First-principles data

At the HSE06 on r2SCAN geometries level, a Ga atom (bonded to 5 O at 1.88 to 2.01 Å) in amorphous gallium-zinc oxide (1:2 Ga:Zn) (defect-free quenched configuration #3) (remark: such values missed their lab check; a learned potential made the glass) shows a NQCC C_Q for Ga-71 of 5.6 MHz.
At the RPBE//rev-vdW-DF2 level, dissociation of adsorbed Al(Me-amd)(CH₃) into adsorbed Al(CH₃) and adsorbed Me-amd on the Al/Ru-terminated (110) surface of RuAl (Me-amd: N,N'-dimethylacetamidinate) (remark: this method puts whole depositions too far uphill) shows a reaction energy at infinite separation of the adsorbed species of -0.15 eV.
According to DD-r2SCAN, the W_Hf defect in HfO₂ (hafnium oxide) (Pca2₁, orthorhombic) (net spin moment: 0 μB for charge -4, 1 μB for charge -5) (remark: one charge is never the lowest (negative U); an unsure charge correction; such values missed their lab check) has an E_rel (q = -4, from the q = -5 geometry) of 1.05 eV, a Huang–Rhys S of the final charge state -4 after a vertical transition at the geometry of charge state -5 of 34, a ħΩ (charge -4, -4/-5 configuration coordinate) of 25 meV, an E_rel (q = -5, from the q = -4 geometry) of 0.93 eV, a Huang–Rhys S of the final charge state -5 after a vertical transition at the geometry of charge state -4 of 30 and a ħΩ (charge -5, -4/-5 configuration coordinate) of 24 meV.
At the DFT-r2SCAN level, Fe diffusion by exchange with a vacancy in Zr (zirconium) (P6₃/mmc, hexagonal) (replacing zirconium, with a zirconium-site vacancy as its partner) (remark: not checked against measurements) shows an E_m in the (001) plane of 0.88 eV, an E_m (3D), upper bound of 0.90 eV, a highest saddle-point energy for solute jumps, relative to the most stable solute–vacancy pair of 0.88 eV and a solute–vacancy binding energy (positive = attractive) of 0.05 eV.
According to HISS, an O vacancy near the interface of amorphous HfO2 on amorphous SiO2 (model 2) (1.0 Å into the amorphous HfO2 from interface 1, total charge +2, reaction: H in the O vacancy + H on a nearby anion → the vacancy + H2) (remark: one path at one site in one model; not checked against measurements) has a reverse reaction barrier of 0.22 eV.
According to optB88-vdW//rev-vdW-DF2, the reaction Ni(CH2CHCH2)(Cp)* → Ni(CH2CHCH2)* + (Cp)* on Ni/Si-terminated NiSi(111) precovered with 2.6 N(CH3)2 per nm² (surface cell area 1.16 nm²) (remark: the same calculation in rev-vdW-DF2 missed its lab check on clean surfaces' barriers; the barrier may be too high, as the path starts above the reactants' lowest state; the layer rearranges into a higher form than its reference, and a lower one may exist; the clean surface was searched harder than the layer; it binds differently on the clean surface; the clean surface's value is doubtful) has a transition-state destabilization relative to the clean surface, both energies referenced to the gas (positive = less stable) of 0.97 eV.
According to ωB97M-V/SMD//B3LYP-D4 with no outer waters, [Mg(C₃H₃O₄)(H₂O)₄]+ in water (octahedral, singlet, ligand bound by 2 carboxyl O, protonated at carboxyl O; ligand, in any protonation state: malonate) has a lowest Wiberg bond index (WBI) among the Mg–carboxyl O bonds of 0.09, a highest Wiberg bond index for coordination of the ligand's carboxyl oxygen to magnesium of 0.12 and a WBI(Mg–OH₂) of 0.09.
According to DFT-r2SCAN, Nb in the Σ7 (0001) twist grain boundary of HCP Ru (Ru substitutional site, 1.1 Å off the boundary plane, 1 solute/1.33 nm²) (remark: this method missed its lab check) has a segregation energy ΔE_seg from a bulk Ru substitutional site (negative if bound) of -0.30 eV.
According to DFT-HSE06, the Sn_Zn-Va_Zn associate in ZnO (zinc oxide) (lowest formation energy configuration for each q) (remark: not checked against measurements) has a change in defect formation energy at +1.5% volumetric strain under hydrostatic deformation, charge state 0 of -119 meV, an E_form(ε_biax = -2%) − E_form(ε_biax = 0), (001) plane, q = 0 of 331 meV, an E_form(ε_biax = +2%) − E_form(ε_biax = 0), (001) plane, q = 0 of -395 meV, a change in defect formation energy at -1% strain under uniaxial stress along [100] for charge state 0, most favorable orientation of 46 meV and a change in defect formation energy at +1% strain under uniaxial stress along [100] for charge state 0, most favorable orientation of -59 meV.
According to r2SCAN+rVV10, a surface O atom (bonded to O and 2 Ti; 1.8 Å below the adsorbate-free surface's top heavy atom; one of 2 alike) beside reacted XeF2 (split into Xe (with no bond to the surface) and 2 × F (on Ti)) on bare (101) surface of anatase TiO₂ (0.86 nm⁻² coverage) (remark: other products may be lower) has an O-O bond distance of 1.50 Å, a shortest O–Ti bond length of 2.02 Å and a d_max(O–Ti) of 2.05 Å.
According to HSE06 ΔSCF on r2SCAN+rVV10 geometries, a C atom (in C3H6O2; bonded to 2 O and C, and to C of the surface) of reacted EtCOOH (turned into C4H9O2 (with CH3 from the slab, on Si)) on amorphous SiO₂ terminated with 2.1 OSiMe3 and 2.1 OH per nm² (0.69 nm⁻² coverage) (remark: its lab check passed, but had no case like this; one small patch, and a learned potential made the glass; the surface is metastable, as it has a lower form; other products may be lower) has a BE(C 1s) relative to E_vac of the surface prior to adsorption (single-line experimental calibration) of 292.73 eV.
At the DFT-r2SCAN level, an In atom (with a share of the trapped electrons; neighbours O at 2.10, 2.19 and 2.26 Å; nearest metal In at 3.26 Å; 1.86 Å from the defect) at an O vacancy (charge 0; the missing O was bonded to 4 In; nearest metals In at 1.9 Å, In at 2.3 Å, In at 2.5 Å, In at 2.7 Å and Zn at 3.1 Å) in amorphous indium-zinc oxide (5:1 In:Zn) (remark: a learned potential made the glass; it may ionize in a larger cell) shows a sphere-projected s population difference for the same atom (defective minus defect-free) of 0.16.